Computed values

According to RPBE, the Cu/Rh(111) surface (T = 190 °C, p = 10000 Pa) has a lowest exchange energy with the second layer of 0.36 eV and a barrier of O + H of 1.21 eV.

At the VASP (RPBE) level, the Os(0001) surface under +1.8% strain at 280 °C and 10000 Pa shows a lowest exchange energy with the second layer of 0.00 eV, a barrier of O + H of 1.53 eV, a barrier of OH + H of 1.01 eV and a log10 of the cleaning time in seconds of 1.45.

At the DFT code (PBE) level, the Cu(111) surface under +2% strain at 100 °C and 10000 Pa shows a lowest exchange energy with the second layer of 0.00 eV, a barrier of O + H of 1.13 eV and a log10 of the cleaning time in seconds of 1.63.